Calculated properties

r²SCAN gives Ir2Co5 [C2/m] a magnetic moment per atom of 1.66 μB/atom.

r²SCAN predicts that TcMo2TaSc17O36 [P1] has a modulus of elasticity in shear of 80 GPa and an elastic modulus of 210 GPa.

r²SCAN gives Fe3Ti2Sb2 [R3m] a ΔEf of -0.22 eV/atom.

GGA-PBEsol gives a (0001) slab of Sn3Ta9N4 [P-31m] a vacuum work function of 4.67 eV.

r2SCAN+rVV10 predicts that ZnMgSbN3 [Cmc21] has a magnetic moment per atom of 0.00 μB/atom.

the study of adsorption in HSE06+D4 (starting from r2SCAN+rVV10's structures) gives a (110) slab of SnBa4As4 [P42/nmc] an energy change on oxygen adsorption using the HSE06 hybrid functional with Grimme's D4 dispersion of 0.16 eV, an energy change on sulfur adsorption using the HSE06 hybrid functional with Grimme's D4 dispersion of -1.11 eV and an oxygen adsorption energy minus sulfur adsorption energy using HSE06 with the D4 dispersion correction of 1.27 eV.

r²SCAN predicts that a (111) slab of HfCa2O4 [Pbam] has a surface formation energy of 1.20 J/m2.

r²SCAN predicts that PbNbTa [P4/nmm] has a theoretical density of 12.52 g/cm^3, a cohesive energy per atom of 5.58 eV/atom and a density of states at the Fermi energy of 0.774 per eV per atom.

r²SCAN gives a (11-20) slab of Sn4ZnPt5Pd4Sc5 [R3m] a surface formation energy of 1.18 J/m2.

r²SCAN predicts that Nb2Ti7N9 [Fm-3m] has an atomic volume of 9.8 Å³/atom.

r2SCAN+rVV10 gives MgSc2HfTe6 [P-31m] a bulk modulus B0 of 34 GPa.

r²SCAN predicts that a (100) slab of Mn5V3Si16 [Fmmm] has a surface formation energy of 1.70 J/m2.